Calculated properties

At the r2SCAN meta-GGA level, V$_3$W$_2$Os$_3$ in R-3m shows an average volume per atom of 14 Å3/atom.
At the r²SCAN+rVV10 level, CsTaI$_6$ in R-3m shows an average volume per atom of 47 Å3/atom.